{"compound": "Cl5Dy3O6Si2", "space_group": "C2/m, No. 12", "method": "r2SCAN+rVV10", "remark": "4f moments left out", "net magnetic moment μ [μ_B/atom]": 0.00}